Computed values

At the r2SCAN ΔSCF on r2SCAN+rVV10 geometries level, a surface Hf atom (bonded to 3 O and 4 F, and to C of the adsorbate; 2.2 Å below the adsorbate-free surface's top heavy atom) beside intact adsorbed AlEt3 on HfO2(-111) (monoclinic, fluorinated, F coverage 18.3 nm⁻²) (coverage 0.76 per nm²) (remark: its lab check passed, but had no case like this; the surface is metastable, as it has a lower form; partly dissociated, with a bond stretched by over 18%; its calibration, in a metal, may not carry over; a bond of the surface opens; less sure, as electrons probably drifted into a level that the hole pulls down; less sure for a transition metal in a compound) shows a Hf 4f7/2 BE (vs. E_vac of the adsorbate-free surface, one-point calibration to experiment) of 24.28 eV.